Calculated properties

transition-state theory on rev-vdW-DF2//r²SCAN+rVV10 predicts that the reaction [C2H3O2]* + Hf(OiPr)4 → OiPr* + [C2H3O2]Hf(OiPr)3 (Hf(OiPr)4 = tetraisopropoxohafnium) at a full inhibitor layer of acetic acid (bound by AcOH + OH* → C2H3O2* + H2O; 3.4 per nm²) on a-SiO2 (4.1 OH/nm²) (cell footprint 1.45 nm², gas pressure set to 10 Pa) (remark: not checked against measurements; an unconfirmed saddle; one patch of a glass that a learned potential made; the slab has a lower form; with estimated vibrations) has a log10 of the net rate per site in s⁻¹, ignoring competing reactions (150 °C) of -0.9, a log10 of the net rate per site in s⁻¹, ignoring competing reactions (250 °C) of -1.9 and a log10 of the net rate per site in s⁻¹, ignoring competing reactions (350 °C) of -2.6. r²SCAN predicts that an O atom (bonded to 1 In and 2 Zn; to 1 In and 3 Zn without the defect; 3.70 Å from the defect) at an O vacancy (charge 0; the missing O was bonded to 1 Ga and 2 Zn; nearest metals Zn at 1.6 Å, Ga at 1.7 Å, Zn at 1.8 Å, Zn at 2.7 Å and Zn at 3.3 Å) in non-crystalline InGaZnO4 (remark: not checked against measurements; a learned potential made the glass; with the core hole its sign may differ) has an initial-state O 1s binding-energy shift (relative to its element's mean in the defect-free film) of 0.02 eV and an initial-state O 1s binding-energy shift (relative to the same atom without the defect) of -0.19 eV. transition-state theory on optB88-vdW//r²SCAN+rVV10 (no better than guessing on published processes) gives the initial uptake of tetrakis(tert-butoxo)hafnium after the inhibitor bis(dimethylamino)dimethylsilane (100 Pa; a layer with a one-molecule gap in each cell wherever it stays) on bare Cu(111) as against amorphous HfO2 with 6.7 × 10¹⁴ OH/cm² (precursor gas at 10 Pa) (remark: r2SCAN+rVV10 missed its lab check on sticking probabilities; first steps on ideal surfaces, not a film's selectivity; one patch of a glass that a learned potential made; the limits are for a further step that takes 1 s or no time; this approach missed its lab check on selectivity; uptake on HfO2 is rough) a lower limit of log10 of the uptake rate on Cu(111) over that on HfO2 (250 °C) of -4.0, a lower limit of log10 of the uptake rate on Cu(111) over that on HfO2 (350 °C) of -5.6, a upper limit of log10 of the uptake rate on Cu(111) over that on HfO2 (250 °C) of -1.0 and a upper limit of log10 of the uptake rate on Cu(111) over that on HfO2 (350 °C) of -1.2. HSE06 predicts that an oxygen divacancy in hexagonal La2O3 (P-3m1, #164) (spin-1/2 complex with charge +1 and roughly Cs symmetry, on one O site with 6 bonds to La averaging 2.73 Å and another with 4 averaging 2.39 Å) has a net spin on all the La atoms of 0.74 electrons and a net spin on all the O atoms of 0.26 electrons. ωB97M-V//ωB97X-D3(BJ) predicts that the gas-phase dissociation Mg(NH2)(OtBu)⁺ (rearranged) → Mg(OtBu) + NH2⁺ (remark: not checked against measurements) has a dissociation energy at 0 K of 6.13 eV. rev-vdW-DF2 predicts that H2O adsorbed on Br-precovered Mo(110) with 6.2 Br atoms per nm² (periodic surface cell of 1.12 square nanometres) has a shortest bond from adsorbate O to surface Mo of 2.33 Å and a O-H bond length within the adsorbate of 0.98 Å. rev-vdW-DF2//r²SCAN+rVV10 gives bis(ethylcyclopentadienyl)ruthenium adsorbed on a full inhibitor layer of ethanol (bound by EtOH + OH* → C2H5O* + H2O; 5.4 per nm²), less one molecule per cell, on a-Al2O3 (7.2 OH/nm²) (1.11 nm² periodic slab model) (remark: not checked against measurements; one patch of a glass that a learned potential made; the slab has a lower form) a molecular adsorption energy (negative if bound) of -0.79 eV. r²SCAN gives diffusion of H along the Σ9 (221)[1-10] symmetric tilt grain boundary of fcc Rh (remark: this method missed its lab check) an energy of the substitutional H above the most stable state of H there of 1.31 eV and an energy of the interstitial H above the most stable state of H there of 0.00 eV. ωB97M-V//r²SCAN+rVV10 gives the reaction O-H* + Hf(NEtMe)4 → O-Hf(NEtMe)3* + HNEtMe (Hf(NEtMe)4 = tetrakis(ethylmethylamido)hafnium) at a full inhibitor layer of (dimethylamino)trimethylsilane (bound by SiMe3(NMe2) + H* → SiC3H9* + C2H7N; 2.5 per nm²) on amorphous HfO2 with 6.7 OH per nm² (1.19 nm² cell) (remark: not checked against measurements; a surface atom is drawn up, over an unknown barrier; one patch of a glass that a learned potential made; other bonds change too) a reaction energy (from the separated reactants to the separated products) of 0.59 eV. RPBE//rev-vdW-DF2 predicts that the reaction Ta(N(CH3)2)* → Ta* + N(CH3)2* on Si-terminated TaSi2(10-12) (remark: this method puts whole depositions too far uphill) has a reaction energy (each species adsorbed separately) of 1.09 eV. transition-state theory on HSE06-D3(BJ)//r²SCAN+rVV10 gives the etch step (*O)2(*SiF)SiF + HF(g) → (*O)(*SiF)SiF2 + *OH (HF breaking the Si-O back bond; O inserted in two of its back bonds) on F-Si(100) surface (2×1, 1 F on each dimer atom) (lateral cell size: 1.18 nm²) (remark: r2SCAN+rVV10 missed its lab check on barriers) a log10 of the rate of crossing the barrier in s⁻¹ (from the gas at 1 Torr, per free site, 25 °C) of -8.0, a log10 of the rate of crossing the barrier in s⁻¹ (from the gas at 1 Torr, per free site, 250 °C) of -3.5, a log10 of the rate of crossing the barrier in s⁻¹ (from the gas at 1 Torr, per free site, 600 °C) of -1.1, a log10 of the rate constant of crossing the barrier in s⁻¹ (from the adsorbed state, 25 °C) of -2.1 and a log10 of the rate constant of crossing the barrier in s⁻¹ (from the adsorbed state, 250 °C) of 3.9. r²SCAN predicts that Sc at the Σ5 (210)[001] symmetric tilt grain boundary in fcc Ir (most stable site, one solute atom per 0.83 nm²) has a shortest Sc-Ir distance from the solute of 2.86 Å, a Bader charge of the Sc solute of 1.68 e and a Voronoi volume of the Sc solute of 17.5 Å³. optB88-vdW//r²SCAN+rVV10 predicts that MoO2Br2 adsorbed on TiN(111) capped by 1 ML O in the next-layer N positions, with one in three O bearing H (0.93 nm² periodic slab model) (remark: not checked against measurements; crowded by its periodic images; the adsorbed molecule is an ion) has a molecular adsorption energy (negative if bound) of -1.16 eV. r²SCAN gives interstitial H near the interface of amorphous HfO2 on amorphous In3GaZn2O8 (0.2 Å into the amorphous HfO2 from interface 1, bonded to 1 O at charge +1, bonded to 1 In + 1 Zn at charge -1, Fermi level at the VBM of amorphous In3GaZn2O8, against H2 molecules) (remark: one site in one model; not checked against measurements) a formation energy (charge +1) of -1.91 eV and a formation energy (charge -1) of 2.02 eV. RPBE + transition-state theory with r²SCAN vibrations predicts that Ru (P6_3/mmc, #194) (remark: the same calculation in r2SCAN missed its lab check on diffusion in compounds, but not in pure metals) has a Arrhenius activation energy at 300 °C of the net-transport (not tracer) diffusivity of Ru (along c) of 4.91 eV, a log10 of the net-transport (not tracer) diffusivity of Ru in cm²/s at 100 °C (along c) of -65.8, a log10 of the net-transport (not tracer) diffusivity of Ru in cm²/s at 300 °C (along c) of -42.7 and a log10 of the net-transport (not tracer) diffusivity of Ru in cm²/s at 400 °C (along c) of -36.3. transition-state theory on r²SCAN+rVV10 predicts that tetrakis(dimethylamido)hafnium adsorbed on a full inhibitor layer of HCOOH (bound by HCOOH + NH2* → CHO2* + NH3; 4.3 per nm²) on amorphous Si3N4 with 4.3 NH2 and 4.3 NH per nm² (1.16 nm² cell) (remark: not checked against measurements; one patch of a glass that a learned potential made; the slab has a lower form; with estimated vibrations) has a Arrhenius activation energy of molecular desorption (250 °C) of 0.99 eV, a log10 of the prefactor of molecular desorption in s⁻¹ (250 °C) of 21.4, a log10 of the rate constant of molecular desorption in s⁻¹ (150 °C) of 9.6 and a log10 of the rate constant of molecular desorption in s⁻¹ (250 °C) of 11.9.